Q: What does rev-vdW-DF2//r2SCAN+rVV10 give for the reaction AlCl* + F* + HCl(g) → AlCl2* + HF(g) at a top Al atom (originally bonded to 3 O and 3 F) on fluorinated α-Al₂O₃(0001), θ(F) = 15.3 nm⁻² (1.37 nm² supercell) (remark: not checked against measurements; a state may be metastable)?
A: The reaction energy for uptake of the ligand is 1.27 eV.

Task: estimate the HSE06 ΔSCF on r2SCAN+rVV10 geometries result for an N atom (in C6H15InN; bonded to 3 C and In) of reacted (3-dimethylaminopropyl)dimethylindium (split into C6H15InN (on O) and CH3 (on In)) on pristine am-InGaZnO₄ surface (adsorbate coverage of 0.86 per nm²) (remark: not checked against measurements; one small patch, and a learned potential made the glass; other products may be lower).
Answer: core-level N 1s binding-energy shift (relative to N bonded to 3 C and In in gaseous InMe2(dmp)) 0.31 eV

Q: What does RPBE//r2SCAN+rVV10 give for hydroxylated bixbyite In₂O₃ (111) surface, bridging OH density 3.4 nm⁻², following replacement of 3.4 OH nm⁻² by Br (1.78 nm² supercell)?
A: The vacuum potential energy step change from the unmodified surface, relative to the deep-slab potential is 1.53 eV.

Q: What does scalar-relativistic PBE0 give for a neutral O atom interacting with a neutral Cu atom in vacuum (collision: head-on, energy: CM frame, electronic state: lowest found) (remark: not checked against measurements)?
A: The distance of closest approach at 1000 eV is 0.3861 Å and the distance of closest approach at 3000 eV is 0.2425 Å.

Task: estimate the RPBE//rev-vdW-DF2 result for Ru(CH2CHCHCH2)(PhEt) adsorbed on Ru(0001) precovered with 3.8 NH per nm² (1.59 nm² cell, PhEt: ethylbenzene) (remark: the same calculation in rev-vdW-DF2 missed its lab check on clean surfaces).
Answer: surface binding energy of the adsorbate, E_b (negative if bound) 1.04 eV and adsorption energy relative to that on the clean surface (positive = destabilized) 1.44 eV

Task: estimate the LAK + Boltzmann transport with a constant relaxation time result for HfOsSi (P6̄2m, no. 189) (crystal structure from r2SCAN) (remark: the same calculation in r2SCAN missed its lab check on Hall coefficients for a constant mean free path; a component's sign depends on the scattering that is assumed; so anisotropic that a polycrystal's value can lie far from the mean).
Answer: ordinary R_H (B ∥ a, B → 0, 295 K) 0.107 ×10⁻¹⁰ m³/C, low-field ordinary Hall coefficient R_H at 295 K for B ∥ c -14.1 ×10⁻¹⁰ m³/C and ordinary Hall effect (OHE) coefficient averaged over orientations at 295 K (weak field, negative for electrons) -4.64 ×10⁻¹⁰ m³/C

Q: What does HSE06 on r2SCAN geometries give for an H on metal at an O vacancy holding one H (charge -1; with two electrons trapped on metals) in amorphous Ga-Zn oxide (Ga:Zn = 2:1) (remark: such values missed their lab check, which had only other elements; a learned potential made the glass; some sites include a lasting rearrangement of the glass; most sites are probably less stable than at charge +1)?
A: The arithmetic mean of the ²H C_Q magnitudes at 6 sites is 0.070 MHz, the ²H nuclear quadrupole coupling constant C_Q (absolute value, minimum over 6 sites) is 0.052 MHz, the magnitude of the ²H NQCC C_Q, highest of 6 sites is 0.093 MHz and the standard deviation (1σ) of the magnitude of the ²H quadrupolar coupling constant C_Q over 6 sites is 0.015 MHz.

Q: What does HISS give for an O vacancy with added F near the interface of orthorhombic Hf0.5Zr0.5O2(100) on amorphous SiO2 (0.3 Å into the orthorhombic Hf0.5Zr0.5O2 from interface 1) (remark: one site in one model; shallow levels aren't counted)?
A: The stable charge across the gap of orthorhombic Hf0.5Zr0.5O2 is 1 e.

Q: What does DFT (r2SCAN) give for S at the Σ9 (221)[1-10] symmetric tilt grain boundary in bcc Mo (most stable site, one solute atom per 0.89 nm²)?
A: The distance from the S solute to the nearest Mo atom is 2.36 Å, the q_Bader of the S solute is -1.20 e and the V_Voronoi of the S solute is 14.0 Å3.

Task: estimate the transition-state theory on optB88-vdW//r2SCAN+rVV10 result for the reaction [C6H6N]* + HfCl4 → Cl* + [C6H6N]HfCl3 at a full inhibitor layer of aniline (bound by aniline + OH* → C6H6N* + H2O; 2.7 per nm²) on model native oxide of Mo: a-MoO₃, 4.1 OH nm⁻² (1.46 nm² surface unit cell, gas-phase pressure of 10 Pa) (remark: not checked against measurements; from a constrained structure, not a true saddle; one patch of a glass that a learned potential made; the products lie above the transition state; with estimated vibrations).
Answer: lg(r_net / s⁻¹) per site, competing pathways excluded, T = 150 °C -5.8, lg(r_net / s⁻¹) per site, competing pathways excluded, T = 250 °C -3.4 and lg(r_net / s⁻¹) per site, competing pathways excluded, T = 350 °C -2.9

Task: estimate the harmonic transition-state theory on RPBE//rev-vdW-DF2 result for the TiSi(210) surface reaction SiClI* → SiI* + Cl* (Si-terminated slab, cell edges b < c < a).
Answer: log10 of the forward rate coefficient in s⁻¹ at 200 °C 10.7, log10 of the forward rate coefficient in s⁻¹ at 300 °C 11.1, log10 of the forward rate coefficient in s⁻¹ at 400 °C 11.4 and log10(k_rev/s⁻¹) at 300 °C, per site at unit coverages 10.7

Task: estimate the HSE06-D3(BJ)//r2SCAN+rVV10 result for the etch step I(g) → I (on the site's own Ge), with the surface's Ge-I parted (the first reaction of I• near the Ge-Si back bond of (*Si)GeI3) on Si(111) whose top-layer Si atoms each carry one H (1.15 nm² supercell) (remark: not checked against measurements; without the halogen atom's spin-orbit coupling).
Answer: E_ads before reaction (negative = bound) -0.59 eV and ΔE from the separated reactants to the product -0.62 eV